Simulation summary

## bare (100) face of TiN, O atom (bonded to C; 6.2 Å above the adsorbate-free surface's top heavy atom) of intact adsorbed Mo(CO)6, surface coverage 0.86 nm⁻²
PBEsol ΔSCF on r2SCAN+rVV10 geometries results
remark: its lab check passed, but had no case like this; a charge-transfer final state, so the main line may lie higher
core-level O 1s binding energy (from the Fermi level, calibrated to one measured line): 533.21 eV

## clean (001)-oriented monoclinic HfO$_2$ surface, O atom (bonded to H and C, and to Hf of the surface; donating an H bond to O) of intact adsorbed acetic acid, surface coverage 0.95 nm⁻²
HSE06 ΔSCF on r2SCAN+rVV10 geometries results
remark: its lab check passed, but had no case like this; the surface is metastable, as it has a lower form; at best metastable, as a reacted form is lower; a bond of the surface opens
core-level O 1s binding energy (from the vacuum level of the adsorbate-free surface, calibrated to one measured line): 538.73 eV
core-level O 1s binding-energy shift (relative to the substrate's own line): 2.68 eV

## gaseous 2-dimethylaminoethanol (Hdmae), O atom (bonded to H and C), free molecule
RPBE ΔSCF on r2SCAN+rVV10 geometries results
core-level O 1s binding energy (from the vacuum level, calibrated to one measured line): 538.05 eV
core-level O 1s binding-energy shift (relative to O bonded to 2 H in gaseous H2O): -1.85 eV

## bare hexagonal La2O3(0001), surface O atom (bonded to 3 La, and to Hf of the adsorbate; 0.5 Å above the adsorbate-free surface's top heavy atom) beside the adsorbed product of the step HfCl4 → HfCl3* + Cl*, coverage 0.83 per nm²
r2SCAN ΔSCF on r2SCAN+rVV10 geometries results
remark: its lab check passed, but had no case like this; the product may have lower forms; a little less sure, as it converged slowly
core-level O 1s binding energy (from the vacuum level of the adsorbate-free surface, calibrated to one measured line): 534.18 eV

## clean CoSi$_2$(111) with the surface stacking sequence Si/Co/Si, O atom (bonded to C and Al, and to Si of the surface) of intact adsorbed AlMe2(OiPr), surface coverage 0.91 nm⁻²
RPBE ΔSCF on r2SCAN+rVV10 geometries results
remark: its lab check passed, but had no case like this; at best metastable, as a reacted form is lower
core-level O 1s binding energy (from the Fermi level, calibrated to one measured line): 531.98 eV

## hydroxylated wz-ZnO(0001) (5.6 μ-OH nm⁻²), surface O atom (bonded to 4 Zn; 1.7 Å below the surface's top heavy atom; one of 6 alike)
PBEsol ΔSCF on r2SCAN+rVV10 geometries results
remark: the slab has an unscreened polarization field
core-level O 1s binding energy (from the vacuum level, calibrated to one measured line): 533.51 eV

## nitrided SiO$_2$ on the (11$\bar{2}$0) face of 4H-SiC, mean line of the regular O atoms inside the amorphous SiO2 in a stack
PBEsol ΔSCF on HSE06 geometries results
remark: one small model of the interface
core-level O 1s binding energy (from the valence band maximum of 4H-SiC, calibrated to one measured line): 531.76 eV

## uncovered (110) face of molybdenum, O atom (in CH3O; bonded to C, and to 3 Mo of the surface) of reacted Si(nPr)(OMe)3 (split into C5H13O2Si (on Mo) and CH3O (on Mo)), surface coverage 0.65 nm⁻²
PBEsol ΔSCF on r2SCAN+rVV10 geometries results
remark: its lab check passed, but had no case like this; other products may be lower
core-level O 1s binding energy (from the Fermi level, calibrated to one measured line): 532.30 eV

## (101)-oriented α-cristobalite SiO$_2$ with a single-silanol surface concentration of 4.9 × 10¹⁴ cm⁻², surface O atom (bonded to H, and to P of the adsorbate; accepting an H bond from O, donating an H bond to O; 1.4 Å above the adsorbate-free surface's top heavy atom) beside reacted PF5 (split into F4HOP (with OH from the slab, with no bond to the surface) and F (on Si)), surface coverage 0.61 nm⁻²
r2SCAN ΔSCF on r2SCAN+rVV10 geometries results
remark: its lab check passed, but had no case like this; other products may be lower
core-level O 1s binding energy (from the vacuum level of the adsorbate-free surface, calibrated to one measured line): 539.48 eV
core-level O 1s binding-energy shift (relative to the substrate's own line): 1.51 eV
initial-state part of the O 1s shift (relative to the substrate's own line): 0.90 eV
final-state (screening) part of the O 1s shift (relative to the substrate's own line): 0.61 eV

## bare Si(100), with buckled dimers (p(2×2)), O atom (in C2H5O; bonded to C, and to Si of the surface) of reacted Si(OEt)4 (split into C6H15O3Si (on Si) and C2H5O (on Si)), coverage 0.85 per nm²
r2SCAN ΔSCF on r2SCAN+rVV10 geometries results
remark: its lab check passed, but had no case like this; other products may be lower
core-level O 1s binding energy (from the vacuum level of the adsorbate-free surface, calibrated to one measured line): 536.71 eV

## bare (10$\bar{1}$0) face of AlN, O atom (in ClMoO2; bonded to Mo) of the adsorbed product of the step MoO2Cl2 → MoO2Cl* + Cl*, surface coverage 1.08 nm⁻²
PBEsol ΔSCF on r2SCAN+rVV10 geometries results
remark: its lab check passed, but had no case like this; the product may have lower forms
core-level O 1s binding energy (from the vacuum level of the adsorbate-free surface, calibrated to one measured line): 535.73 eV

## amorphous Si$_3$N$_4$ surface with 4.3 NH$_2$ and 4.3 NH groups per nm², O atom (bonded to O, and to Si of the surface) of intact adsorbed O3, surface coverage 0.86 nm⁻²
PBEsol ΔSCF on r2SCAN+rVV10 geometries results
remark: its lab check passed, but had no case like this; one small patch, and a learned potential made the glass; the surface is metastable, as it has a lower form; at best metastable, as a reacted form is lower; less sure, as electrons probably drifted into a level that the hole pulls down
core-level O 1s binding energy (from the vacuum level of the adsorbate-free surface, calibrated to one measured line): 536.63 eV